DFT results

## gallium arsenide [F-43m, no. 216], interstitial copper at an extrinsic stacking fault (ESF) on the (111) plane, +1 charge state, referenced to its preferred bulk site on the energetically favored side of the polar fault
r2SCAN (VASP) results
remark: not checked against measurements; uncertain by about 0.005 eV from the potential step across the fault
relative defect energy ΔE at a site with 3 arsenic and 3 gallium neighbours, 0.1 Å from the fault mid-plane on the cation-face side: -0.025 eV
defect site energy at a distance of 0.4 Å from the central plane of the fault in the anion-face direction (coordination: 4 Ga): 0.187 eV
site energy E_site for a position adjacent to 4 As and offset 0.4 Å from the middle of the fault toward the cation-polar face: -0.032 eV
relative defect energy ΔE at a site with 3 arsenic and 3 gallium neighbours, 1.4 Å from the fault mid-plane on the cation-face side: -0.025 eV
site energy at 1.8 Å from the fault center toward the anion face, next to 3 As and 3 Ga: -0.051 eV
site energy at 3.3 Å from the fault center toward the anion face, next to 3 As and 3 Ga: 0.002 eV

## boron nitride [P63/mmc, no. 194], layered hexagonal structure, in tension along [0001], other stresses relaxed
r2SCAN+rVV10 results
remark: this method missed its lab check
ideal tensile strength (first maximum of the true stress): 2.20 GPa
ideal strength to Young's modulus ratio: 0.059

## m-zirconia, H_i–F_i complex, charge-state-specific ground-state geometry
hybrid DFT (HSE06) results
remark: the pair may not be bound; it may have changed its form; not checked against measurements
(0/-2) charge transition level above the VBM at -2% biaxial strain in the (001) plane: 4.519 eV

## Mo [Im-3m], cleavage through a sheet of S on Mo sites in the (110) plane, 3.56 S per nm² or 1 per 4 primitive cells of the plane, neutral cell, cut between atomic planes 2.23 Å apart
DFT (r2SCAN) results
traction at a rigid opening displacement of 0.25 Å: 22.3 GPa
traction at a rigid opening displacement of 0.45 Å: 29.3 GPa
traction at a rigid opening displacement of 0.6 Å: 30.6 GPa
traction at a rigid opening displacement of 0.65 Å: 30.5 GPa
traction at a rigid opening displacement of 0.9 Å: 27.7 GPa
traction at a rigid opening displacement of 1.4 Å: 18.4 GPa